{"compound": "Ruddlesden-Popper Ba2ZrO4", "space_group": "I4/mmm", "system": "(001) surface, 20.2 Å film", "method": "DFT-LDA", "ionization potential [eV]": 4.15}
{"compound": "bcc indium", "system": "(110) facet, 8.1 Å film", "method": "DFT (PBE)", "computed band gap E_g [eV]": 0.00, "measured": "bulk In (I4/mmm): band gap 0 eV (a metal, no gap)"}
{"compound": "WMoSi4", "space_group": "Imma", "system": "(110) facet, 5.9 Å film", "method": "r2SCAN+SOC", "density of states within about 0.2 eV of the Fermi energy [states/eV per atom]": 0.413}
{"compound": "NaCl-type yttrium monosulfide", "method": "DFT-LDA", "remark": "doubtful: it includes the strain energy of another functional's geometry", "E_f [eV atom⁻¹]": -2.26}
{"compound": "Li2PbGeSe4", "space_group": "I-4", "system": "Pb-site Sn, 1 in 4", "method": "DFT (PBE)", "remark": "doubtful: it includes the strain energy of another functional's geometry", "ΔE_sub [eV]": 0.36}
{"compound": "Sn2SiGeO8", "space_group": "P1", "method": "DFT (PBEsol)", "remark": "doubtful: the cell and its end members may not have kept one structure", "formation energy referenced to the P21 phases of SnSiO4 and SnGeO4 [meV per atom]": 48.53}
{"compound": "Ru2Pt", "space_group": "Immm", "system": "(010) facet, 3.8 Å film", "method": "SevenNet-l3i5 (machine-learned potential)", "surface energy γ [J m⁻²]": 1.86}
{"compound": "gallium antimonide", "system": "(110) facet, 4.3 Å film", "method": "PET-MAD-S 1.6 (machine-learned potential)", "surface energy γ [J m⁻²]": 0.48}